Task: estimate the r2SCAN+U result for MnCrTi(PO4)3 in R3c, No. 161.
Answer: average on-site IFC (Mn) 107 N/m, average on-site IFC (Cr) 396 N/m, average on-site IFC (Ti) 408 N/m, average on-site IFC (P) 998 N/m and average on-site IFC (O) 358 N/m